{"compound": "CH3NHCH2/δ-Ni2Si(100) (Ni-terminated, axes b < a < c)", "method": "optB88-vdW//rev-vdW-DF2", "remark": "the same calculation in rev-vdW-DF2 missed its lab check", "ΔEf (vs. CH4(g), NH3(g), H2(g)) [eV]": 1.16}
{"compound": "amorphous mixed oxide of indium, gallium and zinc in the atomic proportions 1:1:4", "system": "O atom (neighbours Zn at 1.93 Å (which has 4 O), Zn at 1.96 Å (4 O), Zn at 1.97 Å (4 O), Zn at 2.03 Å (4 O)), no defects, quench no. 4, restructured to lower energy, spectral broadening 1 eV, energy calibration based on the experimental peak position of ZnO", "method": "LAK with a full core hole on r2SCAN geometries", "remark": "such values missed their lab check; a learned potential made the glass", "onset energy of the oxygen K-edge NEXAFS spectrum at the 0.25 Mb level [eV]": 532.15, "O K-edge XAS centroid (528–548 eV) [eV]": 538.50, "E_peak (O K-edge XAS, peak 1 of 3) [eV]": 536.1, "O K-edge absorption peak energy (2nd of 3 peaks) [eV]": 539.3, "O K-edge absorption peak energy (3rd of 3 peaks) [eV]": 546.1}
{"compound": "pristine Ru(0001) after an uptake of 5.3 H atoms nm⁻²", "system": "recoil ejection of H from the surface, outermost surface H, 3-fold coordinated to Ru, one run after a 3.034 eV kick straight out along the normal, lateral cell area 0.76 nm², 0 K", "method": "r2SCAN molecular dynamics", "local moment μ_H (within atomic spheres, t = 2.3 fs) [μ_B]": 0.00, "local moment μ_H (within atomic spheres, t = 5.06 fs) [μ_B]": 0.00, "local moment μ_H (within atomic spheres, t = 9.04 fs) [μ_B]": 0.27, "local moment μ_H (within atomic spheres, t = 14.02 fs) [μ_B]": 0.34}
{"compound": "amorphous InGaZnO4 of low density (5.24 g/cm³)", "system": "O atom (bonded to 1 In and 2 Ga; 3.82 Å from the defect) at interstitial H (charge +1; as a hydroxyl; nearest metals Ga at 2.3 Å, Zn at 2.5 Å, In at 2.6 Å, Ga at 2.8 Å and Zn at 3.4 Å)", "method": "HSE06 on r2SCAN geometries", "remark": "such values missed their lab check; a learned potential made the glass; includes a lasting rearrangement of the glass", "¹⁷O QCC (C_Q) [MHz]": 5.80}
{"compound": "amorphous Si3N4 with 4.3 NH2 and 4.3 NH per nm²", "system": "reaction [C5H7O2]* + Ru(EtCp)2 → EtCp* + [C5H7O2]Ru(EtCp) (Ru(EtCp)2 = bis(ethylcyclopentadienyl)ruthenium) at a full inhibitor layer of acetylacetone (enol) (bound by Hacac + NH2* → C5H7O2* + NH3; 3.4 per nm²), 1.16 nm² cell, gas at 10 Pa", "method": "transition-state theory on optB88-vdW//r2SCAN+rVV10", "remark": "not checked against measurements; from a constrained structure, not a true saddle; its edge-sharing tetrahedra may be unusually reactive; one patch of a glass that a learned potential made; the slab has a lower form; with estimated vibrations", "log10[k(250 °C)/s⁻¹] for the adsorbed precursor state reacting": -59.0}
{"compound": "hydrogenated amorphous silicon carbonitride (SiCN:H) with 21% H (modelled as Si46N32C26H28)", "system": "reaction Si-N + H2O → Si-OH + H-N of one molecule with one Si-N bond, at one 1.79 Å bond picked for a low transition state and for a low product, with the attacked Si bonded to 1 H and 3 N, and the leaving N to 3 Si at angles of 89° and 120° to the bond", "method": "transition-state theory on r2SCAN+rVV10", "remark": "not checked against measurements; the glass is a bond-switching model; the highest of 2 saddles; no tunnelling or back reaction", "log₁₀(k0/s⁻¹) at 25 °C, with the zero-point term absorbed into the prefactor k0": 11.3, "log₁₀(k0/s⁻¹) at 400 °C, with the zero-point term absorbed into the prefactor k0": 11.3, "log₁₀(k0/s⁻¹) at 900 °C, with the zero-point term absorbed into the prefactor k0": 11.3}
{"compound": "two-layer MoSe2/WSSe heterostack (bottom to top: MoSe2, then Se-W-S, on sites AbA BaB)", "system": "site order bottom to top, uppercase = anion, coherently strained layers", "method": "optB86b-vdW", "remark": "not checked against measurements; sensitive to the choice of valence shells", "spacing of the atomic planes bounding the van der Waals gap [angstrom]": 3.194}
{"compound": "AlEt3 adsorbed on a free monolayer of h-BN", "system": "molecular adsorption, coverage 0.74 nm⁻²", "method": "r2SCAN+rVV10", "closest nonbonded contact between adsorbate Al and surface N [angstrom]": 3.04}
{"compound": "H-covered Mo(110) at a coverage of 28.6 H atoms/nm², starting from the clean surface", "system": "removal of one surface atom as MoH2(g), 0.84 nm² slab cell", "method": "rev-vdW-DF2//r2SCAN+rVV10", "remark": "not checked against measurements; a rebuilt layer, which a real surface needn't reach; an upper bound", "ΔE_rem (minimum over sites found, any ligands supplied by the surface) [eV]": 6.13}
{"compound": "sublimation Cu4(C3F5O2)4(s) → Cu4(C3F5O2)4(g) (C3F5O2 has SMILES O=C([O-])C(F)(F)C(F)(F)F)", "system": "ordered representation of a disordered molecular crystal, in space group P-1, primitive cell containing 2 formula units", "method": "r2SCAN+rVV10//rev-vdW-DF2", "remark": "the same calculation in rev-vdW-DF2 missed its lab check on differences between like compounds; the crystal's bond lengths may be wrong, to judge by measurements", "electronic sublimation energy (no vibrational corrections) [kJ/mol]": 214.1, "subl. enthalpy (298 K) [kJ/mol]": 210.4}
{"compound": "low-cristobalite SiO2 (101) facet terminated by single silanols at 4.9/nm²", "system": "O atom (in C3H7AlO; bonded to C and Al; accepting an H bond from O) of the adsorbed product of the step O-AlMe(OiPr)* + H → O-Al(OiPr)* + CH4 (earlier: AlMe2(OiPr) monomer binds at O-H and loses Me as CH4), at a coverage of 0.61/nm²", "method": "r2SCAN+rVV10", "remark": "the product may have lower forms", "O-C bond distance [angstrom]": 1.44, "O-Al bond distance [angstrom]": 1.74, "r(H···A) as hydrogen-bond acceptor from O–H [angstrom]": 1.62, "vertical distance above the highest heavy atom of the adsorbate-free surface [angstrom]": 1.2}
{"compound": "gaseous Y(SMe)2", "system": "name: bis(methanethiolato)yttrium", "method": "ωB97M-V//ωB97X-D3(BJ)", "remark": "not checked against measurements", "IP_ad [eV]": 5.72}
{"compound": "clean (100)-oriented TiN surface", "system": "tricarbonyl(1,3-cyclohexadiene)ruthenium adsorbed on a full inhibitor layer of butanal (bound by butanal → C4H7O* + ½ H2; 5.6 per nm²), less one molecule per cell,, in-plane cell area 1.78 nm²", "method": "transition-state theory on optB88-vdW//r2SCAN+rVV10", "remark": "not checked against measurements; its electronic state is in doubt; with estimated vibrations", "log10 of the rate coefficient for molecular desorption in s⁻¹ at 150 °C": 10.3, "log10 of the rate coefficient for molecular desorption in s⁻¹ at 250 °C": 11.8, "log10 of the rate coefficient for molecular desorption in s⁻¹ at 350 °C": 12.8}
{"compound": "V_O filled by two H in amorphous Ga-Zn-O, Ga:Zn = 1:1", "method": "HSE06 (relaxed in HSE06)", "remark": "a learned potential made the glass; not checked against measurements; the RPA puts such levels lower in energy", "standard deviation of the (+2/0) charge transition level over sites [eV]": 0.28, "std. dev. of ε(+2/0) across sites, each charge state taken after any hop to lower energy [eV]": 0.19}
{"compound": "adsorbate-free Ir (111) facet", "system": "N atom (in C6H18N3Si; bonded to 2 C and Si) of reacted SiH(NMe2)3 (split into C6H18N3Si (on Ir) and H (on Ir)), at a coverage of 0.98/nm²", "method": "RPBE ΔSCF on r2SCAN+rVV10 geometries", "remark": "its lab check passed, but had no case like this; other products may be lower; the hole is probably overscreened in this small cell", "binding energy Eb of the nitrogen 1s level with respect to the Fermi energy after calibration to one experimental line [eV]": 398.52}
{"compound": "HfZrO4", "space_group": "Pc", "system": "interstitial Ti, an ordered alloy, in the lowest form on its migration path", "method": "r2SCAN meta-GGA", "remark": "depends on the cell's size; a rival form or path lies close; not checked against measurements", "V_rel (q = +2, EF = VBM) [Å3]": 17.4, "relaxation volume for q = +2, EF at the CBM [Å3]": 21.6}